DFT results

clean (110) surface of tungsten, reaction [C5H7O2]* + MoOF4 → F* + [C5H7O2]MoOF3* at a full inhibitor layer of acetylacetone (enol) (bound by Hacac → C5H7O2* + ½ H2; 2.7 per nm²), slab cell with a surface area of 1.48 nm² by r²SCAN+rVV10 (remark: not checked against measurements) => energy of the adsorbed products relative to the separated reactants -0.57 eV
clean (0001) surface of ruthenium, reaction RuCpEt(CO)2 → C9H9O2Ru* + H* (by C-H scission; RuCpEt(CO)2 = dicarbonyl(cyclopentadienyl)(ethyl)ruthenium) at a full inhibitor layer of bis(dimethylamino)dimethylsilane (bound by SiMe2(NMe2)2 → SiC6H17N2* + ½ H2; 1.9 per nm²), slab cell with a surface area of 1.57 nm² by optB88-vdW//r²SCAN+rVV10 (remark: not checked against measurements; the inhibitors move aside, over an unknown barrier) => energy of the adsorbed products relative to the separated reactants -0.13 eV
amorphous SiO$_2$ with 4.1 OH/nm², reaction O-H* + HfCp(NMe2)3 → O-Hf(C5H5)(NMe2)2* + HNMe2 (HfCp(NMe2)3 = (cyclopentadienyl)tris(dimethylamido)hafnium) at a full inhibitor layer of methanesulfonic acid (bound by MeSO3H + OH* → CH3SO3* + H2O; 3.4 per nm²), less one molecule per cell,, slab cell with a surface area of 1.45 nm² by rev-vdW-DF2//r²SCAN+rVV10 (remark: not checked against measurements; a spectator ligand has slipped on or left its metal; one patch of a glass that a learned potential made; the slab has a lower form) => energy of the adsorbed products relative to the separated reactants -0.20 eV
amorphous HfO$_2$ with 6.7 OH/nm², reaction O-H* + Hf(MeCp)2Me(OMe) → O-Hf(MeCp)2Me* + MeOH (Hf(MeCp)2Me(OMe) = methoxo(methyl)bis(methylcyclopentadienyl)hafnium) at a full inhibitor layer of acetic acid (bound by AcOH + OH* → C2H3O2* + H2O; 6.7 per nm²), less one molecule per cell,, slab cell with a surface area of 1.19 nm² by optB88-vdW//r²SCAN+rVV10 (remark: not checked against measurements; a surface atom is drawn up, over an unknown barrier; one patch of a glass that a learned potential made) => energy of the adsorbed products relative to the separated reactants -0.06 eV